Formula  Symmetry  System  Theory  Surface energy σ [J/m²]
Y<sub>4</sub>InN<sub>3</sub> (yttrium indium nitride)  No. 194  (0001) surface  r2SCAN meta-GGA  1.53
K2AgNbS4  Fddd  (012) surface  r2SCAN meta-GGA  0.18